| compound | expt. | theory | remark | result |
|---|---|---|---|---|
| Pm-3m ScPt3(111) on Fm-3m Mg2Sn(111) | - | r2SCAN+rVV10 with HSE06 band edges | this method failed a lab check: a barrier's change between two metals on one substrate | n-type Schottky barrier 0.0120 eV; p-type Schottky barrier 0.0291 eV |
| Fm-3m Al(100) on Ima2 Sr2In2O5(100) | - | r2SCAN+rVV10 with HSE06 band edges | this method failed a lab check: a barrier's change between two metals on one substrate | n-type Schottky barrier 0.207 eV; p-type Schottky barrier 2.09 eV |
| Y (10-10)–ML WSSe (S side down) interface | - | r2SCAN+rVV10 with HSE06 band edges | the sheet didn't stay whole; this method failed a lab check: a barrier's change between two contacts, against spectra | n-type Schottky barrier 0.834 eV; p-type Schottky barrier 1.10 eV |
| Mo (110)–ML GaS interface | - | r2SCAN+rVV10 with HSE06 band edges | this method failed a lab check: a barrier's change between two contacts, against spectra | n-type Schottky barrier 0.849 eV; p-type Schottky barrier 2.43 eV |
| PrCd (110) [Pm-3m] deposited on CuScO2 (11-20) [P6_3/mmc] | - | r2SCAN+rVV10 with HSE06 band edges | this method failed a lab check: a barrier's change between two metals on one substrate; 4f levels left out | n-type Schottky barrier 1.23 eV; p-type Schottky barrier 2.42 eV |
| TaO2 (110) [P4_2/mnm] deposited on BaTe2 (100) [I4/mcm] | - | r2SCAN+rVV10 with HSE06 band edges | this method failed a lab check: a barrier's change between two metals on one substrate | n-type Schottky barrier 0.591 eV; p-type Schottky barrier 0.488 eV |
| α-FeSi2 on Ge (111) | - | r2SCAN with HSE06 band edges | - | n-type Schottky barrier 0.705 eV; p-type Schottky barrier -0.0519 eV |
| TiB2 (10-12) [P6/mmm] deposited on Ca4Al6O13 (100) [I-43m] | - | r2SCAN+rVV10 with HSE06 band edges | this method failed a lab check: a barrier's change between two metals on one substrate | n-type Schottky barrier 0.456 eV; p-type Schottky barrier 5.14 eV |
| Al (111)–ML HfS2 interface | - | r2SCAN+rVV10 with HSE06 band edges | this method failed a lab check: a barrier's change between two contacts, against spectra | n-type Schottky barrier 0.290 eV; p-type Schottky barrier 1.76 eV |
| Co (0001) [P6_3/mmc] deposited on CuI (0001)B [P6_3mc], fit 3 | - | r2SCAN+rVV10 with HSE06 band edges | this method failed a lab check: a barrier's change between two metals on one substrate | n-type Schottky barrier 1.97 eV; p-type Schottky barrier 0.626 eV |
| W2C (010) [Pbcn] deposited on CaSb2O6 (10-11) [P-31m] | - | r2SCAN+rVV10 with HSE06 band edges | this method failed a lab check: a barrier's change between two metals on one substrate | n-type Schottky barrier 0.153 eV; p-type Schottky barrier 4.65 eV |
| Pmmn RuB2(100) on Fm-3m ZrO2(111) | - | r2SCAN+rVV10 with HSE06 band edges | this method failed a lab check: a barrier's change between two metals on one substrate | n-type Schottky barrier 1.33 eV; p-type Schottky barrier 3.67 eV |
| Ag on SiGe(110) | - | r2SCAN with HSE06 band edges | - | n-type Schottky barrier 0.765 eV; p-type Schottky barrier 0.269 eV |
| Fm-3m Pb(111) on Fm-3m Rb2SnCl6(111) | - | r2SCAN+rVV10 with HSE06 band edges | this method failed a lab check: a barrier's change between two metals on one substrate | n-type Schottky barrier 0.229 eV; p-type Schottky barrier 3.55 eV |
| Pm-3m TmTl(110) on F-43m ThNiSn(110) | - | r2SCAN+rVV10 with HSE06 band edges | this method failed a lab check: a barrier's change between two metals on one substrate; 4f levels left out | n-type Schottky barrier -0.0755 eV; p-type Schottky barrier 0.308 eV |
| Ir on GaAs(110) | Ir on GaAs: Schottky barrier for electrons 0.91 eV (300 K, n-type, highest reported value) | r2SCAN with HSE06 band edges | this method failed a lab check: a barrier's change between two contacts on one III–V crystal; this method failed a lab check: a barrier's change between two nitrides or other such compounds on Si or Ge | n-type Schottky barrier 0.472 eV; p-type Schottky barrier 0.754 eV |
| W (100) [Pm-3n] deposited on Ag2BaGeS4 (001) [I-42m] | - | r2SCAN+rVV10 with HSE06 band edges | this method failed a lab check: a barrier's change between two metals on one substrate | n-type Schottky barrier 0.577 eV; p-type Schottky barrier 1.05 eV |
| Nb (110) [Im-3m] deposited on ThSiO4 (110) [I4_1/amd] | - | r2SCAN+rVV10 with HSE06 band edges | this method failed a lab check: a barrier's change between two metals on one substrate | n-type Schottky barrier 1.82 eV; p-type Schottky barrier 4.98 eV |
| R-3m Y2C(0001) on Fd-3m Ag2MoO4(111) | - | r2SCAN+rVV10 with HSE06 band edges | this method failed a lab check: a barrier's change between two metals on one substrate | n-type Schottky barrier 1.46 eV; p-type Schottky barrier 2.03 eV |
| Tl (0001) on an InTaO4 (010) substrate | - | r2SCAN+rVV10 with HSE06 band edges | - | n-type Schottky barrier 1.94 eV |
| ZrN (100)–ML SnS interface | - | r2SCAN+rVV10 with HSE06 band edges | this method failed a lab check: a barrier's change between two contacts, against spectra | n-type Schottky barrier 0.186 eV; p-type Schottky barrier 1.95 eV |
| Ba on InP(001) | - | r2SCAN with HSE06 band edges | this method failed a lab check: a barrier's change between two contacts on one III–V crystal; this method failed a lab check: a barrier's change between two nitrides or other such compounds on Si or Ge | n-type Schottky barrier 0.363 eV; p-type Schottky barrier 0.974 eV |
| Ni (001) on a Sc2O3 (110) substrate | - | r2SCAN+rVV10 with HSE06 band edges | - | n-type Schottky barrier 2.28 eV |
| CoGa (110) [Pm-3m] deposited on MgO (100) [Fm-3m], fit 2 | - | r2SCAN+rVV10 with HSE06 band edges | this method failed a lab check: a barrier's change between two metals on one substrate | n-type Schottky barrier 3.95 eV; p-type Schottky barrier 2.75 eV |
| ZrSiSe (001) [P4/nmm] deposited on Ba2HfS4 (001) [I4/mmm] | - | r2SCAN+rVV10 with HSE06 band edges | this method failed a lab check: a barrier's change between two metals on one substrate | n-type Schottky barrier 0.944 eV; p-type Schottky barrier 0.678 eV |
| Ir (111) on a BaO (001) substrate | - | r2SCAN+rVV10 with HSE06 band edges | - | n-type Schottky barrier 1.90 eV |
| CoGa (110) [Pm-3m] deposited on Ag2BaSnSe4 (001) [I222], fit 2 | - | r2SCAN+rVV10 with HSE06 band edges | this method failed a lab check: a barrier's change between two metals on one substrate | n-type Schottky barrier 0.884 eV; p-type Schottky barrier -0.0115 eV |
| Au on InP (110) | Au on InP: Schottky barrier for electrons 0.52 eV (n-type), Schottky barrier for holes 0.77 eV (interface Fermi level relative to valence-band maximum) | r2SCAN with HSE06 band edges | this method failed a lab check: a barrier's change between two contacts on one III–V crystal; this method failed a lab check: a barrier's change between two nitrides or other such compounds on Si or Ge | n-type Schottky barrier 0.506 eV; p-type Schottky barrier 0.830 eV |
| P0.5Y0.5O1.45N0.36/4H-SiC interface | - | r2SCAN with hybrid band edges | a learned potential made the glass; this method failed a lab check: barrier for electrons | conduction band discontinuity ΔEc (positive if higher in the insulator) 2.35 eV |
| Al (100) [Fm-3m] deposited on Si3Ge (110) [P-4m2] [diamond structure (100)], fit 3 | - | r2SCAN+rVV10 with HSE06 band edges | this method failed a lab check: a barrier's change between two metals on one substrate | n-type Schottky barrier 0.552 eV; p-type Schottky barrier 0.273 eV |
| Fm-3m Ag(110) on R-3m KNdS2(10-14) | - | r2SCAN+rVV10 with HSE06 band edges | this method failed a lab check: a barrier's change between two metals on one substrate; 4f levels left out | n-type Schottky barrier 0.595 eV; p-type Schottky barrier 2.48 eV |
| Pt (111) [Fm-3m] deposited on Na4OI2 (001) [I4/mmm] | - | r2SCAN+rVV10 with HSE06 band edges | this method failed a lab check: a barrier's change between two metals on one substrate | n-type Schottky barrier 2.20 eV; p-type Schottky barrier 1.52 eV |